Simulation summary

Calculations on RuPtP (space group F4̄3m) with DFT (PBEsol) yield a calculated band gap Eg of 0.00 eV.
Calculations on an As substitutional on Sn in BaGaSnH (space group P3m1) (1 in 9) with HSE06 hybrid DFT (remark: doubtful) yield a substitution energy E_sub of 0.06 eV.
With r2SCAN meta-GGA, we obtain for a (001)-oriented CsRb₄Br₅ surface (space group I4/mmm) (17.3 Å film) a calculated band gap Eg of 4.87 eV.
Calculations on a (100)-oriented Mg₃SSe₂ surface (space group Immm) (7.6 Å film) with HSEsol yield a calculated band gap Eg of 2.36 eV.
Calculations on a two-dimensional (2D) nanosheet of TaWO₄ (space group Cm) (2 layers) with r2SCAN+D3(BJ) yield an average nearest-neighbor distance of 2.036 angstrom, an out-of-plane distance between the outermost atoms of 7.338 angstrom and an average layer spacing d_avg of 4.953 angstrom.
With DFT (PBEsol), we obtain for Ba₄As (space group R3̄m) an average DOS within approximately ±0.4 eV of the Fermi level of 1.367 states/eV per atom.
Calculations on a Cu substitutional on Ni in BaVNiAs₂ (space group I4̄m2) (1 in 5) with r2SCAN meta-GGA yield an average DOS within approximately ±0.4 eV of the Fermi level of 0.364 states/eV per atom, a degree of spin polarisation around EF of 60.84 %, a net spin magnetic moment per cell of 6.005 Bohr magnetons and a maximum atom-resolved spin moment of 1.650 Bohr magnetons.
Calculations on LaAsTe (space group Pnma) with HSE06 hybrid DFT yield a calculated band gap Eg of 0.44 eV.
With HSE06 hybrid DFT, we obtain for the (0001) surface of Cu2HfP2 (space group P-3m1) (12.1 Å film) (remark: doubtful: it includes the strain energy of another functional's geometry) a surface energy of 0.62 J/m².
With WC, we obtain for neutral Rh on the Pd site in RhPdCu₆ (space group P4/mmm) (32-atom cell) an average DOS within approximately ±0.4 eV of the Fermi level of 0.716 states/eV per atom.
Calculations on Nb₃WRh₄Ni₈ (space group I4/mmm) with DFT (PBEsol) yield a mean atomic volume of 12.7 Å³/atom.
With SevenNet-0 (machine-learned potential), we obtain for neutral Fe on the Pt site in Fe₃PtNi₄ (space group R3̄m) (32-atom cell, from the pure elements) a ΔEf of -0.31 eV.
With rVV10, we obtain for Ta4Ru (space group C2/m) an average DOS within approximately ±0.4 eV of the Fermi level of 0.668 states/eV per atom.
Calculations on RuFeIr₄ (space group Pmmm) with MACE-MPA-0 (machine-learned potential) yield a lowest zone-center optical phonon frequency (negative if imaginary) of 85.59 cm⁻¹.
With HSEsol, we obtain for a (010)-oriented SnSi₆C surface (space group Cm) (7.3 Å film) a calculated minimum direct band gap of 0.567 eV.
Calculations on a Re substitutional on Pd in cubic PdSe₂ (1 in 8) with r2SCAN+SOC yield an average DOS within approximately ±0.4 eV of the Fermi level of 0.540 states/eV per atom.